Computed values

Task: estimate the DFT (PBE) result for PdSi2Ti in Pmc21.
Answer: DOS near E_F (about ±0.4 eV) 0.537 states/eV per atom

Task: estimate the DFT (PBEsol) result for AsBrFe2 in R-3m.
Answer: c-axis lattice parameter 16.83 angstrom